Q: What does r2SCAN give for an O atom (bonded to 1 In, 1 Ga and 2 Zn; 2.90 Å from the defect) at interstitial H (charge -1; as a hydroxyl; nearest metals Zn at 2.4 Å, Zn at 2.4 Å, Zn at 2.4 Å, Ga at 2.6 Å and In at 2.7 Å) in a-In–Ga–Zn–O with cation ratio In:Ga:Zn = 5:1:6 (remark: not checked against measurements; a learned potential made the glass; it may ionize in a larger cell; metals trap two of the electrons, and in HSE06 such forms are almost never as stable as charge +1; includes a lasting rearrangement of the glass; without the cell's charged background, about 0.2 eV higher per unit of positive charge; with the core hole its sign may differ)?
A: The O 1s XPS binding energy shift (initial-state approximation) referenced to the mean of all O sites in the defect-free film is 0.20 eV and the initial-state ΔBE(O 1s) vs. the same atom without the defect is 0.01 eV.

Task: estimate the r2SCAN result for an O atom (bonded to 3 In and 1 Ga; 2.67 Å from the defect) at an O vacancy holding one H (charge -1; as H on metal; the missing O was bonded to 4 In; nearest metals In at 2.2 Å, In at 2.3 Å, In at 2.5 Å, In at 2.6 Å and Ga at 3.5 Å) in a-In–Ga–Zn–O with cation ratio In:Ga:Zn = 3:1:1 (remark: not checked against measurements; a learned potential made the glass; it may ionize in a larger cell; metals trap two of the electrons, and in HSE06 such forms are almost never as stable as charge +1; without the cell's charged background, about 0.2 eV higher per unit of positive charge; with the core hole its sign may differ).
Answer: O 1s XPS binding energy shift (initial-state approximation) referenced to the mean of all O sites in the defect-free film 0.57 eV and initial-state ΔBE(O 1s) vs. the same atom without the defect 0.13 eV